{"formula": "V₂AlC", "sg": "P6₃/mmc", "case": "Mg diffusion by exchange with a vacancy, substitutional on the Al site, paired with V_Al", "xc": "PBEsol on r²SCAN geometries", "remark": "not checked against measurements", "binding energy of the solute–vacancy pair (positive values mean binding) [eV]": -0.04}
{"formula": "W2C", "sg": "P-31m", "case": "In migration by the vacancy mechanism, on W's site, paired with a vacancy of W", "xc": "r²SCAN", "remark": "not checked against measurements; the host rearranges differently round the pair and the lone vacancy", "binding energy of the solute–vacancy pair (positive values mean binding) [eV]": 0.89}
{"formula": "HfC", "sg": "Fm-3m", "case": "Zr migration by the vacancy mechanism, on Hf's site, paired with a vacancy of Hf", "xc": "r²SCAN", "remark": "not checked against measurements", "binding energy of the solute–vacancy pair (positive values mean binding) [eV]": 0.07}
{"formula": "Nb₂N", "sg": "P3̄1m", "case": "Ta diffusion by exchange with a vacancy, substitutional on the Nb site, paired with V_Nb", "xc": "PBEsol on r²SCAN geometries", "remark": "not checked against measurements", "binding energy of the solute–vacancy pair (positive values mean binding) [eV]": 0.03}